DFT results

Task: estimate the LAK on r2SCAN geometries result for an O atom (bonded to 1 In and 3 Zn at 1.94 to 2.23 Å) in amorphous ternary oxide containing indium and zinc in a mole ratio of 1 to 1 (defect-free quenched configuration #4) (remark: such values missed their lab check; a learned potential made the glass; the sign means little, as η is near 1).
Answer: quadrupole coupling C_Q of ¹⁷O -1.85 MHz

Task: estimate the LAK on r2SCAN geometries result for an O atom (neighbours Ga at 1.89 Å (which has 4 O), Zn at 1.89 Å (3 O), Zn at 2.08 Å (4 O), In at 2.28 Å (5 O); 2.64 Å from the defect) at an O vacancy holding one H (charge +1; as H on metal; the missing O was bonded to 2 In and 1 Zn; nearest metals In at 2.1 Å, In at 2.1 Å, Zn at 2.7 Å, Zn at 3.6 Å and Zn at 3.6 Å) in amorphous InGaZnO4 of low density (5.53 g/cm³) (remark: such values missed their lab check; a learned potential made the glass).
Answer: quadrupole coupling C_Q of ¹⁷O 2.15 MHz and field-gradient asymmetry η 0.76